Simulation summary

At the GGA-PBEsol level, Bi_5 on clean RuO2(110) (lowest flat-lying form) (remark: the slab's magnetism may be an artefact) shows a minimum Bi–Bi distance within the cluster of 3.06 Å, a nearest-neighbour distance to surface O of 2.17 Å, a cluster net charge from Bader analysis of 2.91 e, a Σm_Hirshfeld over the cluster atoms (spin only) of 0.0 μB and a cluster/support interaction energy with the isolated cluster kept at its adsorbed geometry (positive for attraction) of 10.06 eV.
According to r²SCAN+rVV10, Bi_5 cluster on monolayer MoTe2 (lowest flat-lying form) has a minimum Bi–Bi distance within the cluster of 2.84 Å, a nearest-neighbour distance to surface Te of 3.65 Å, a cluster net charge from Bader analysis of 0.13 e, a Σm_Hirshfeld over the cluster atoms (spin only) of 0.8 μB and a cluster/support interaction energy with the isolated cluster kept at its adsorbed geometry (positive for attraction) of 1.16 eV.